Simulation summary

Calculations on a substitutional silicon impurity at the zirconium site (Si_Zr) in monoclinic zirconium oxide (charge +1, spin 1/2, about C1 symmetry, nucleus: Zr with 7 O at 2.04 to 2.30 Å, 3.51 Å from the atom with the most spin) with DD-PBE0 on HSE06 geometries (remark: the isotropic part is numerically unsure by about 3 MHz; the isotropic part lacks core polarization) yield an isotropic ⁹¹Zr HFCC of 2.97 MHz.